Computed values

At the r2SCAN+rVV10 level, the reaction Hf(NMe2)4 → C8H23HfN4* + H* (by C-H scission; Hf(NMe2)4 = tetrakis(dimethylamido)hafnium) on bare W(110) (1.13 nm² cell) shows a net Bader charge of the reacting W atom at the TS of 0.18 e, a net Bader charge of the reacting C atom at the TS of 0.16 e and a net Bader charge of the reacting H atom at the TS of -0.15 e.